DFT results

When an O atom (bonded to 1 In, 2 Ga and 1 Zn; 3.10 Å from the defect) at interstitial H (charge -1; as a hydroxyl; nearest metals Zn at 2.2 Å, Ga at 2.4 Å, Ga at 2.6 Å, In at 2.7 Å and Ga at 3.1 Å) in amorphous InGaZnO4 is calculated with LAK on r²SCAN geometries (remark: such values missed their lab check; a learned potential made the glass; the structure isn't a minimum in HSE06; metals trap two of the electrons, and in HSE06 such forms are almost never as stable as charge +1; includes a lasting rearrangement of the glass), the quadrupole coupling C_Q of ¹⁷O is -2.95 MHz.

When an O atom (bonded to 1 In, 1 Ga and 1 Zn; 3.35 Å from the defect) at interstitial H (charge -1; as a hydroxyl; nearest metals Ga at 2.4 Å, In at 2.6 Å, In at 2.7 Å, Zn at 3.3 Å and In at 3.6 Å) in a-In–Ga–Zn–O with cation ratio In:Ga:Zn = 3:1:2 is calculated with LAK on r²SCAN geometries (remark: such values missed their lab check; a learned potential made the glass; it may ionize in a larger cell; metals trap two of the electrons, and in HSE06 such forms are almost never as stable as charge +1), the quadrupole coupling C_Q of ¹⁷O is 4.66 MHz.